{"compound": "rubidium thallium mercury bromide (Rb2Tl2HgBr6)", "space_group": "C2/m", "method": "r²SCAN+rVV10", "volume [Å³ per atom]": 36.9}
{"compound": "HfRhIn intermetallic", "space_group": "P-62m", "method": "r2SCAN", "volume [Å³ per atom]": 18.4}